DFT results

At the PBE level, KLiNb2O6 (R32) (remark: doubtful: it includes the strain energy of another functional's geometry) shows a formation energy of -2.48 eV/atom.
According to PBE, Sb2FeGaO6 (#146) (remark: doubtful: it includes the strain energy of another functional's geometry) has a formation energy of -1.20 eV/atom.
According to LDA, GaInSb2 (#156) has a formation energy of -0.10 eV/atom.
According to PBE, Cu7Ag2NiIr2 (#25) (remark: doubtful: it includes the strain energy of another functional's geometry) has a formation energy of 0.22 eV/atom.
According to PBE+rVV10L, Hg2SeTe (P3m1) has a formation energy of -0.12 eV/atom.
According to LDA, KCsHCl (#99) (remark: doubtful: it includes the strain energy of another functional's geometry) has a formation energy of -1.19 eV/atom.
Experiment gives ZrSiO4 (phase not stated) a formation enthalpy of -2023.8 kJ/mol, or -3.4959 eV/atom (298 K). At the WC level, ZrSiO4 (zirconium silicate) (#65) (remark: doubtful: it includes the strain energy of another functional's geometry) shows a formation energy of -2.93 eV/atom.
According to rev-vdW-DF2, Pt3SnS4Se4 (#10) (remark: doubtful: it includes the strain energy of another functional's geometry) has a formation energy of -0.39 eV/atom.